Computed values

Pt19Ag6Au5B4(0 0 1) surface in Pm, monoclinic by PET-MAD, on structures that it relaxed and DFT didn't (remark: on the PtAg4Au side of (001), C next to Pt, O to Ag and Pt) → activation energy for dissociative chemisorption of CO2(g) (ML potential energies and geometries) 1.48 eV, dissociation barrier of adsorbed CO2 (MLIP, on MLIP-relaxed structures) 1.74 eV, transition-state energy for CO2 dissociation (MLIP energies and geometries) 1.48 eV, co-adsorption energy of neighbouring CO2 fragments from a machine-learning interatomic potential at its own optimised geometries 1.27 eV
rock-salt manganese mononitride(1 0 0) surface by PET-MAD, on structures that it relaxed and DFT didn't (remark: on (100), next to Mn) → activation energy for dissociative chemisorption of CO2(g) (ML potential energies and geometries) 1.01 eV, dissociation barrier of adsorbed CO2 (MLIP, on MLIP-relaxed structures) 1.30 eV, transition-state energy for CO2 dissociation (MLIP energies and geometries) 1.01 eV, co-adsorption energy of neighbouring CO2 fragments from a machine-learning interatomic potential at its own optimised geometries 0.16 eV